{"formula": "amorphous In-Zn-O with In:Zn = 5:1", "case": "O atom (bonded to 3 In; 3.39 Å from the defect) at an O vacancy (charge +2; the missing O was bonded to 1 In and 2 Zn; nearest metals Zn at 2.0 Å, Zn at 2.1 Å, In at 2.3 Å, Zn at 3.2 Å and In at 3.6 Å)", "xc": "DFT (r2SCAN)", "remark": "not checked against measurements; a learned potential made the glass; without the cell's charged background, about 0.2 eV higher per unit of positive charge; with the core hole its sign may differ", "O 1s binding energy shift in the initial-state approximation, relative to the O mean in the pristine film [eV]": -0.11, "initial-state O 1s core-level binding energy shift relative to the same atom in the defect-free structure [eV]": 0.22}
{"formula": "Sn on Ga's site with added H near the interface of amorphous SiO2 on β-Ga2O3(-201)", "case": "2.6 Å into the β-Ga2O3 from interface 1", "xc": "hybrid DFT (HSE06)", "remark": "one site in one model; not checked against measurements", "passivation reaction energy (negative if exothermic) exchanging atoms with H2 molecules (Fermi level at mid-gap of β-Ga2O3) [eV]": -0.69}
{"formula": "parallel bilayer of GaSe-type AlSe on ZrS2 midway between AbC AbbA and AbC BccB stacking", "case": "sites lettered from the bottom, anions in capitals, strained to a common lattice", "xc": "optB86b-vdW", "remark": "not checked against measurements", "dipole potential step (upper vacuum relative to lower vacuum) [mV]": 113.7}
{"formula": "zinc-blende GaSb", "case": "V_Sb, charge +1, no free-carrier scattering", "xc": "PBEsol (partly with r2SCAN force constants) + T-matrix and Boltzmann transport", "remark": "the same calculation in r2SCAN missed its lab check on dopants that give free carriers; the defect's scattering is probably a little low; from a small supercell, whose images affect the defect strongly; the host's gap nearly or wholly closes in this functional; a lower structure may have been missed; this charge state may not be the stable one", "defect concentration at which κ_latt(300 K) is 10% below its defect-free value [cm⁻³]": 7.8e+17, "defect concentration at which κ_latt(300 K) is 50% below its defect-free value [cm⁻³]": 2e+19}
{"formula": "interstitial H near the interface of SiO2 on relaxed Si0.25Ge0.75(001)", "case": "0.4 Å into the Si0.25Ge0.75 from interface 1, bonded to 2 Si at charge +1, bonded to 1 Si at charge -1", "xc": "TASK", "remark": "one site in one model; shallow levels aren't counted; its rebonding leaves an atom further out short of a bond", "thermodynamically stable charge state for E_F at the Si0.25Ge0.75 valence band maximum [e]": 1, "q(E_F = E_CBM), Si0.25Ge0.75 [e]": -1}
{"formula": "thermal ALD of Ti5Si3 on Si/Ti-terminated Ti5Si3(0001) from Ti(N(CH3)2)2Cl2, then SiH4, then H2", "case": "doses: 10 Pa for 2 s then 100 Pa for 10 s then 100 Pa for 10 s, with 5 s purges", "xc": "a mean-field microkinetic model on rev-vdW-DF2 (worse than guessing on published processes)", "remark": "this model missed its lab check; growth from the precursor alone may be false; the model has no sink for the precursor's carbon, so any that stays limits growth; no growth of Ti5Si3, with solid SiC favoured; that may be false, as this functional puts deposition too far uphill", "net Si deposition per ALD cycle at 300 °C [atoms/nm²]": 0.14, "net Ti deposition per ALD cycle at 300 °C [atoms/nm²]": 0.068}
{"formula": "an adatom of B on free-standing monolayer 2H-MoSe2", "xc": "r2SCAN+rVV10", "remark": "the same atoms are lower as another defect; not checked against measurements", "neutral formation energy referenced to α-B [eV]": 3.63}
{"formula": "gas-phase ligand-exchange reaction Ta(CH3)3Cl2 + AlCl3 → Ta(CH3)2Cl3 + Al(CH3)Cl2", "xc": "collision theory for hard spheres 5 Å across", "remark": "not checked against measurements; no saddle was found, and the real rate may be far lower", "upper-bound log₁₀[k_∞(100 °C)/(cm³ molec⁻¹ s⁻¹)]": -9.6, "upper-bound log₁₀[k_∞(200 °C)/(cm³ molec⁻¹ s⁻¹)]": -9.6, "upper-bound log₁₀[k_∞(300 °C)/(cm³ molec⁻¹ s⁻¹)]": -9.5, "upper-bound log₁₀[k_∞(400 °C)/(cm³ molec⁻¹ s⁻¹)]": -9.5}
{"formula": "Nb monomer on Pt(100)", "xc": "DFT-PBEsol", "remark": "the same calculation in r2SCAN+rVV10 missed its lab check on barriers; the adatom is metastable, as it's lower once it enters or rearranges the surface", "E_d (hopping, easiest direction) [eV]": 1.826, "E_exch, barrier for swapping with a top-layer atom [eV]": 0.360}
{"formula": "HfZrO4", "sg": "No. 7", "case": "native O interstitial, net spin 0 μB at charge +2 and 1 μB at charge +1, in a metastable form at charge +2", "xc": "HISS", "remark": "a lower electronic state was found; one charge is never the lowest (negative U); such values missed their lab check", "Franck–Condon relaxation energy in charge state +2 after a vertical transition from charge state +1 [eV]": 2.19, "Franck–Condon relaxation energy in charge state +1 after a vertical transition from charge state +2 [eV]": 4.87}
{"formula": "IrAl", "sg": "No. 221", "case": "vacancy-mediated Cu diffusion, on Al's site, paired with a vacancy of Al", "xc": "PBEsol on r2SCAN geometries", "remark": "the same calculation in r2SCAN missed its lab check; may not be converged with the cell's size; an upper bound", "activation energy of diffusion at a fixed vacancy concentration [eV]": 2.66}
{"formula": "the reaction SiH3CH3* → SiH2CH3* + H* on Si-terminated TaSi2(10-12) precovered with 7.9 CH3O per nm²", "case": "1.53 nm² cell", "xc": "r2SCAN+rVV10//rev-vdW-DF2", "remark": "the same calculation in rev-vdW-DF2 missed its lab check on clean surfaces' barriers; the layer has a lower arrangement that the search missed; the surface itself rearranges; counts from the reactant's rearranged layer; the top may be too high, as its layer is in a higher form than the reactant's; the search may have missed a lower arrangement of the layer; may include a further rebuilding of the surface; the barrier may be far too high, as the top wasn't joined to the reactant; any barrier to entering the layer is left out; no saddle, as the path falls straight to the products", "highest energy on the proposed pathway, relative to the vapour-phase reactant [eV]": -0.19}
{"formula": "interstitial O near the interface of amorphous Al2O3 on amorphous InGa3Zn2O8", "case": "2.2 Å into the amorphous InGa3Zn2O8 from interface 1, bonded to 1 Al + 1 In + 1 Zn at charge +2, bonded to 2 Al + 1 Ga + 1 Zn at charge -2", "xc": "hybrid DFT (HSE06)", "remark": "one site in one model; includes a wider rearrangement of the stack; the defect moves or rebonds away from this site; not converged with the cell's size; its depth differs with its charge; this method missed its lab check", "disproportionation energy U_eff for 2 D^q → D^(q+1) + D^(q−1), q = 0 [eV]": 1.79, "disproportionation energy U_eff for 2 D^q → D^(q+1) + D^(q−1), q = -1 [eV]": -2.10}
{"formula": "Re on Ir's site in amorphous Ir45Ta55", "case": "mean over sites", "xc": "RPBE on r2SCAN geometries", "remark": "not checked against measurements; a learned potential made the glass; only 2 sites gave a value", "energy of substitution with Re and Ir chemical potentials taken from the bulk elements [eV]": 0.94}
{"formula": "interstitial O near the SiO2/Si0.75Ge0.25(001) interface, with the Si0.75Ge0.25 strained to Si", "case": "1.8 Å into the Si0.75Ge0.25 from interface 1, bonded to 2 Si at charge 0, bonded to 2 Si at charge -2", "xc": "HISS", "remark": "one site in one model; shallow levels aren't counted; the defect moves or rebonds away from this site", "thermodynamically stable charge state for all Fermi levels in the Si0.75Ge0.25 gap [e]": 0.00}
{"formula": "zinc blende BeO with Mg on 33.3% of the cation sites", "case": "stress-free, one quasi-random Be32Mg16O48 cell", "xc": "DFT (r2SCAN)", "remark": "not checked against measurements", "lattice constant a [Å]": 4.054}
{"formula": "monoclinic ZrO2", "sg": "No. 14", "case": "Ni replacing Zr, net spin 2 μB at charge -2 and 1 μB at charge -3", "xc": "DFT (r2SCAN)", "remark": "one vibration describes it poorly; one charge would lose its carrier to a band; such values missed their lab check", "Huang-Rhys parameter for charge state -2, from the relaxed geometry of charge state -3": 54, "effective harmonic phonon energy of the q = -2 potential energy curve in the -2/-3 configuration coordinate diagram [meV]": 25, "effective harmonic phonon energy of the q = -3 potential energy curve in the -2/-3 configuration coordinate diagram [meV]": 18}
{"formula": "the reaction AlH3(N(CH3)3)* → AlH2(N(CH3)3)* + H* on Al/Cu-terminated η2-CuAl(001) (axes b < c < a)", "xc": "optB88-vdW//rev-vdW-DF2", "remark": "the same calculation in rev-vdW-DF2 missed its lab check", "E_a from the adsorbed reactant [eV]": 0.67, "E_TS relative to the gas-phase reactant [eV]": -1.50}
{"formula": "short-circuited Nb(111)/wurtzite Al0.67Sc0.33N(0001)/Nb(111) capacitor", "case": "8 cation planes thick, ordered alloy with zigzag chains of the rarer cation, bcc Nb strained to fit the film, abrupt single-domain model", "xc": "TASK on r2SCAN+rVV10 geometries", "remark": "not checked against measurements; the electrode is strained by up to 5.3%", "electric field across the film thickness (negative when opposing the polarisation) [MV/cm]": -1.3}
{"formula": "Ge(100)(2×1) with 0.5 ML SH and 0.5 ML H paired on each dimer, with SH confined to one side of the row", "case": "In atom (in C2H6In; bonded to 2 C, and to 2 S of the surface) of the adsorbed product of the step S-H* + InMe3 → S-InMe2* + CH4, coverage 0.78 per nm²", "xc": "r2SCAN ΔSCF on r2SCAN+rVV10 geometries", "remark": "its lab check passed, but had no case like this; its calibration, in a metal, may not carry over; the product may have lower forms", "In 3d5/2 BE (vs. E_vac of the adsorbate-free surface, one-point calibration to experiment) [eV]": 449.32}
{"formula": "alpha-Al2O3", "sg": "R-3c", "case": "Ca on Al's site next to Si on Al's site, charge -1, spin 1/2, about C1 symmetry, nucleus: O with 1 Si at 1.75 Å and 3 Al at 1.87 to 2.15 Å, 1.75 Å from the atom with the most spin", "xc": "PBEsol on HSE06 geometries", "remark": "this charge is never the stable one", "¹⁷O isotropic hyperfine coupling constant [MHz]": -120, "anisotropic part b of the ¹⁷O hyperfine interaction (A∥ = a_iso + 2b) [MHz]": -7.58, "electric quadrupole interaction constant eQV_zz/h of O-17 [MHz]": -3.06, "atomic spin population (Voronoi partitioning) [electrons]": 0.057}
{"formula": "2H-MoTe2 (P63/mmc) with a substitutional Ru_Mo density of 5.4×10²⁰ cm⁻³ (4.17% of the Mo sublattice)", "case": "bulk layered crystal, periodic array of neutral dopants, at the undoped r2SCAN+rVV10 lattice, site symmetry mm2, no spin-orbit coupling", "xc": "LAK on r2SCAN+rVV10 geometries", "remark": "not checked against measurements; another form is close in energy, and other methods may prefer it; one dopant per cell can't show mixed charge states", "host-band free-carrier density normalised to the dopant density": 0.00}
{"formula": "subsurface interstitial S in stepped Rh(211)", "case": "1.4 S atoms/nm², most stable site 2.15 to 4.3 Å deep", "xc": "r2SCAN+rVV10 on rescaled rev-vdW-DF2 geometries", "remark": "the same calculation in rev-vdW-DF2 missed its lab check on pure metals; the slab may have a lower magnetic state; metastable, as a structure with a displaced host atom lies lower", "energy change on absorbing S from H2S(g) and releasing H2(g) (negative if energetically favourable) [eV]": 2.01, "ΔE relative to on-surface S [eV]": 4.79}
{"formula": "m-HfO2", "case": "Lu replacing Hf paired with F replacing O, charge -1, spin 1/2, on the O site with 3 Hf at a mean 2.08 Å, about C1 symmetry, nucleus: Hf with 6 O at 2.07 to 2.28 Å and 1 F at 2.16 Å, with the most spin", "xc": "PBEsol on HSE06 geometries", "remark": "hardly checked against measurements for such a metal; the orbital term is left out, and may be large; the isotropic part lacks core polarization", "isotropic hyperfine coupling constant of ¹⁷⁷Hf [MHz]": 5.82, "dipolar ¹⁷⁷Hf hyperfine coupling constant T (A∥ = a_iso + 2T) [MHz]": 6.49}